LAK on r2SCAN+rVV10 geometries run on 2H-WSe2 (P63/mmc) with As on 6.25% of the Se sites (2.0×10²¹ cm⁻³), bulk layered crystal, periodic array of neutral dopants, at the undoped r2SCAN+rVV10 lattice, no spin-orbit coupling (remark: not checked against measurements) finished: band velocity renormalization v/v_undoped at the Fermi surface (corrected for Brillouin-zone folding) = 0.96, spectral weight of the unfolded band at the Fermi surface = 83 %, As-projected weight of the band at E_F = 7.0 %, site-projected band weight at the Fermi surface (replaced atom, before doping) = 1.6 %
r2SCAN-D4//ωB97X-D3(BJ) run on NH2⁻ + WCl5 fragmentation channel in DEA to gaseous WCl5(NH2) (remark: not checked against measurements) finished: minimum energy thermochemically required for the reaction at 0 K = 1.85 eV